{"compound": "NbReSi", "space_group": "P-62m", "method": "r2SCAN meta-GGA", "transport spin polarisation Pt (negative for minority spin) [%]": 0.00, "minimum plasma frequency over all directions [eV]": 2.13, "intraband plasma frequency maximised over crystal directions [eV]": 3.79, "resistivity–mean free path product [10⁻¹⁶ Ω m²]": 18.5, "ρλ along the best axis [10⁻¹⁶ Ω m²]": 11.3, "(ρλ)_max (worst axis) [10⁻¹⁶ Ω m²]": 27.1}
{"compound": "cubic ZnMnCr4S8 (zinc manganese chromium sulfide)", "space_group": "F-43m", "method": "r2SCAN meta-GGA", "elastic shear modulus [GPa]": 42, "modulus of elasticity [GPa]": 109}